DFT results

La3Pd2Al7 (R-3m) by DFT (r2SCAN) → average La Bader charge 1.21 e, average Pd Bader charge -2.17 e, average Al Bader charge 0.10 e
orthorhombic Ag2BaSiTe4 (I222) by r²SCAN+rVV10 → average Ag Bader charge 0.14 e, average Ba Bader charge 1.44 e, average Si Bader charge 0.91 e, average Te Bader charge -0.66 e
V2WCr (Fm-3m) by DFT (r2SCAN) → average V Bader charge 0.63 e, average W Bader charge -1.22 e, average Cr Bader charge -0.04 e
Ba2Ge5Si3O18 (P-6) by DFT (r2SCAN) → average Ba Bader charge 1.71 e, average Ge Bader charge 2.56 e, average Si Bader charge 3.33 e, average O Bader charge -1.46 e
tetragonal Zn5Ni4Co (P4/mmm) by DFT (r2SCAN) → average Co Bader charge -0.04 e, average Ni Bader charge -0.24 e, average Zn Bader charge 0.20 e
B2 IrLu by DFT (r2SCAN) → average Lu Bader charge 1.63 e, average Ir Bader charge -1.63 e
monoclinic TiSeS (P21/m) by r²SCAN+rVV10 → average Ti Bader charge 1.78 e, average Se Bader charge -0.82 e, average S Bader charge -0.96 e
orthorhombic NiTbGe3 (Cmmm) by DFT (r2SCAN) → average Tb Bader charge 1.57 e, average Ni Bader charge -0.53 e, average Ge Bader charge -0.35 e